Simulation summary

formula	symmetry	case	functional	remark	result
dried a-SiO2 with strained, exposed Si atoms and 1.4 free OH groups per nm²	-	N atom (in C2H6N; bonded to 2 C, and to Si of the surface) of reacted SiH(NMe2)3 (split into C4H13N2Si (on O) and C2H6N (on Si)), adsorption density 0.69 nm⁻²	HSE06 ΔSCF on r2SCAN+rVV10 geometries	its lab check passed, but had no case like this; one small patch, and a learned potential made the glass; the surface is metastable, as it has a lower form; other products may be lower	core-level N 1s binding energy (from the vacuum level of the adsorbate-free surface, calibrated to one measured line) 404.53 eV
aqueous conversion of [Zn(HS)(H2O)4]⁺ (distorted trigonal bipyramidal, singlet) to [Zn(HS)(H2O)3]⁺ (tetrahedral, singlet)	-	balanced by liquid water; ligand, in any protonation state: sulfide	r2SCAN-D4/SMD//B3LYP-D4 with no outer waters	not checked against measurements	standard Gibbs energy change at 25 °C 2.9 kJ/mol
HfO2 (polar orthorhombic, Pca2_1) co-doped with Al on 12.5% and Ti on 6.25% of cation sites, with charge-compensating vacancies on 3.12% of the O sublattice	-	σ = 0, single SQS configuration, Hf26Al4Ti2O62	DFT (LDA)	not checked against measurements; uncertain, as one strain is very soft	Hill bulk modulus 183 GPa; Hill shear modulus 82 GPa
gas-phase ion-pair formation e⁻ + MoO2EtCl → MoO2Et⁺ + Cl⁻ + e⁻	-	-	PBE0-D3(BJ)//ωB97X-D3(BJ)	not checked against measurements	thermochemical threshold energy at 0 K 8.99 eV
beta-Si3N4	-	Fe at an interstitial site (Fe_i), charge state +1, 3 unpaired electrons, free-carrier scattering neglected, defect concentration 1 × 10²⁰ cm⁻³, directionally averaged	r2SCAN + T-matrix and Boltzmann transport	this method missed its lab check on dopants that give free carriers; the defect's scattering is probably a little low; leaves out scattering by the defect's spin or reorientation; this method makes the pure crystal's conductivity far too high	lattice thermal conductivity at 300 K (free paths limited by boundaries to 20 nm) 23.3 W/(m K); lattice thermal conductivity at 300 K (free paths limited by boundaries to 100 nm) 56.9 W/(m K); lattice thermal conductivity at 300 K (free paths limited by boundaries to 1000 nm) 105 W/(m K)
reaction 2 MoO2Cl2(g) + SiH(CH3)3(g) → Mo(s) + MoOCl2(g) + SiCl2(g) + 3 CO(g) + 5 H2(g)	-	-	r2SCAN+rVV10//rev-vdW-DF2	this method missed its lab check, putting depositions too far uphill	electronic reaction energy 10.17 eV; reaction free energy with each gas at 1 bar (200 °C) 4.62 eV; reaction free energy with each gas at 1 bar (300 °C) 3.68 eV; reaction free energy with each gas at 1 bar (400 °C) 2.73 eV
diamond-cubic Ge	Fd-3m	interstitial Ti, net spin 2 μB at charge +2 and 3 μB at charge +1	DFT-HSE06	such barriers missed their lab check, and real ones can be far lower	Marcus capture barrier (electron capture at charge +2) 1.61 eV; Marcus capture barrier (hole capture at charge +1) 0.03 eV
isolated neutral N–Si atom pair	-	lowest electronic state found, relative to the separated-atom limit	scalar-relativistic CCSD(T)	not checked against measurements	interaction energy (0.4 Å apart) 506.9 eV; interaction energy (0.45 Å apart) 366.3 eV; interaction energy (0.5 Å apart) 271.0 eV; interaction energy (0.6 Å apart) 158.6 eV; interaction energy (0.7 Å apart) 99.92 eV; interaction energy (0.8 Å apart) 64.87 eV
gaseous SnMe(vinyl)	-	name: methyl(vinyl)tin	PBE0-D3(BJ)//ωB97X-D3(BJ)	not checked against measurements	vertical ionization energy 7.94 eV; adiabatic ionization energy 7.58 eV; vertical electron affinity 0.80 eV; adiabatic electron affinity 0.94 eV; anion vertical detachment energy 0.97 eV
the reaction OH* → H* + O* on Ru(0001) precovered with 7.9 O per nm²	-	1.02 nm² cell	rev-vdW-DF2	-	O-H distance in the transition state (breaking bond) 1.33 Å; magnitude of the transition state's imaginary frequency (rigid slab) 1359 cm-1; net Bader charge on the adsorbate in the transition state -0.57 e; zero-point correction to the forward barrier -0.14 eV
tetragonal PbTiO3	P4mm	Ta on Ti's site, in the growth that favours it most, with chemical potentials relative to the elements of -4.48 eV for Ta and -4.66 eV for Ti	r2SCAN with HSE06 band edges	not checked against measurements	formation energy with Fermi level at valence band top (charge +1) -1.63 eV; formation energy with Fermi level at valence band top (charge 0) 1.26 eV; formation energy with Fermi level in mid gap -0.11 eV
tetragonal HfSiO4	No. 141	oxygen–silicon divacancy (v_O–v_Si), charge-state-specific ground-state geometry	DFT-HSE06	not checked against measurements	relaxation volume (charge -2, Fermi level at the valence band top) 6.4 Å³; relaxation volume (charge -2, Fermi level at the conduction band bottom) -1.5 Å³; slope of the formation energy with tensile biaxial strain in the (001) plane (charge -2, Fermi level at the valence band top) -101 meV/%; slope of the formation energy with tensile strain under uniaxial stress along [100] (charge -2, Fermi level at the valence band top, minimum over orientations) -88 meV/%; slope of the formation energy with tensile strain under uniaxial stress along [100] (charge -2, Fermi level at the valence band top, maximum over orientations) -8 meV/%
electron-impact fragmentation of LaBr3 gas into the cation LaBr2⁺ and the atomic anion Br⁻	-	-	PBE0-D3(BJ)//ωB97X-D3(BJ)	not checked against measurements	thermochemical threshold energy at 0 K 7.31 eV
a-InZnO (In:Zn = 1:5)	-	O atom (bonded to 3 Zn; 2.86 Å from the defect) at an O vacancy holding one H (charge +1; as H on metal; the missing O was bonded to 4 Zn; nearest metals Zn at 2.0 Å, Zn at 2.1 Å, Zn at 2.2 Å, Zn at 2.6 Å and Zn at 3.6 Å)	LAK on r2SCAN geometries	such values missed their lab check; a learned potential made the glass; includes a lasting rearrangement of the glass	quadrupole coupling C_Q of ¹⁷O 2.75 MHz
wurtzite Al0.75Sc0.25N in which Zn replaces 18.8% of the cations and 6.25% of the N sites are left vacant for charge compensation	-	σ = 0, single SQS configuration, Al27Sc12Zn9N45	r2SCAN+rVV10	this method missed its lab check	optical permittivity perpendicular to c 5.09; optical permittivity along c 5.43
monoclinic HfO2	P21/c	interstitial Co, charge +3, spin 1, about Ci symmetry, nucleus: O with 3 Hf at 2.07 to 2.08 Å, 3.64 Å from the atom with the most spin, mean of 2 alike	PBEsol on HSE06 geometries	another electronic state than HSE06's	isotropic ¹⁷O hyperfine coupling a -0.85 MHz; axial ¹⁷O hyperfine coupling b (A∥ = a + 2b) -1.47 MHz; quadrupole coupling eQVzz/h of ¹⁷O -0.55 MHz; net spin on the atom (in its Voronoi cell) 0.015 electrons
perovskite LaLuO3	-	(001) film at +3% biaxial strain, space group P21/m, pseudocubic axes a ≤ b	PBEsol on r2SCAN+rVV10 geometries	this method missed its lab check	optical permittivity along a 4.70; optical permittivity along b 4.50; optical permittivity along c 4.65
rutile TiO2 with 1 Al for Ti and 1 interstitial H in 8 formula units	-	lowest arrangement found, (110) film clamped to the lattice of SnO2, space group P1, the ideal rutile cell's axes a ≤ b	DFT (LDA)	not checked against measurements; undoped rutile TiO2 comes out much too soft; includes local shifts around the defects	mean polar displacement of Ti along a 0.058 Å; mean polar displacement of Ti along b 0.051 Å; mean polar displacement of Ti along c 0.108 Å
isolated neutral Zn–Rh atom pair	-	collision: head-on, energy: CM frame, electronic state: lowest found	scalar-relativistic LDA	not checked against measurements	distance of closest approach (at 1000 eV) 0.612 Å; distance of closest approach (at 3000 eV) 0.4412 Å
cubic Al	No. 225	Si randomly substituted for Al, concentration of 2.9 per 100 host sites	DFT-PBEsol	-	density of states at the Fermi level 0.39 states/(eV atom)
hexagonal La2O3	No. 164	C at an interstitial site (C_i), most stable configuration on the diffusion path	DFT-HSE06	a rival form or path lies close; not checked against measurements	relaxation volume (charge -2, Fermi level at the valence band top) 20.7 Å³; relaxation volume (charge -2, Fermi level at the conduction band bottom) 19.0 Å³
gaseous HfOF2	-	name: difluorooxohafnium	binary-encounter-Bethe (BEB) theory on Hartree-Fock orbitals with an ωB97M-V threshold	not checked against measurements; Hartree-Fock's electronic state may differ from DFT's	total electron-impact ionization cross section at 100 eV 7.32 Å²; total electron-impact ionization cross section at 200 eV 6.50 Å²; total electron-impact ionization cross section at 500 eV 4.19 Å²; total electron-impact ionization cross section at 1000 eV 2.64 Å²
rutile TiO2	-	(100) film strained 50% of the way to the lattice of IrO2, space group P42nm, the ideal rutile cell's axes, single domain at 0 K and fixed strain	DFT (LDA)	the same calculation in r2SCAN+rVV10 missed its lab check; functionals give different space groups; the cell is polar, so this may be a frozen ferroelectric's response; undoped rutile TiO2 comes out much too soft	permittivity between fields of ±1 MV/cm (normal to the film) 189; polarization induced by 1 MV/cm (normal to the film) 16.62 μC/cm²; energy density stored at 1 MV/cm (normal to the film) 8.92 J/cm³
BN	F-43m	inclusion of four hexagonally stacked layers on (111), both faces together	LDA on r2SCAN geometries	not checked against measurements	fault energy 405 mJ/m²